First-principles data

## IGZO (InGaZnO₄) in P2/m, O self-interstitial complexed with Al at the Zn position, Ga and Zn ordered in rows, charge 0, spin 1/2, about C1 symmetry, nucleus: O with 2 Ga at 1.83 to 1.88 Å and 2 Zn at 2.05 to 2.25 Å, 2.49 Å from the atom with the most spin
DD-PBE0 on HSE06 geometries results
remark: this charge is never the stable one
¹⁷O isotropic hyperfine coupling constant: -18.9 MHz
¹⁷O dipolar hyperfine coupling T (A∥ = a_iso + 2T): -4.44 MHz
¹⁷O quadrupole coupling constant: 4.12 MHz
atomic spin population (Voronoi partitioning): 0.025 electrons

## SiOCH, modeled as methylated amorphous SiO₂ with 2.8 Si-CH₃ and 1.4 OH per nm², tetrakis(dimethylamido)hafnium adsorbed on a full inhibitor layer of butylphosphonic acid (bound by BuPO3H2 + OH* → PC4H10O3* + H2O; 0.7 per nm²), 1.45 nm² cell
transition-state theory on rev-vdW-DF2//r2SCAN+rVV10 results
remark: not checked against measurements; one patch of a glass that a learned potential made; the slab may have a lower form; with estimated vibrations
log10 k_des (k_des in s⁻¹) for desorption of the intact molecule at 150 °C: 12.2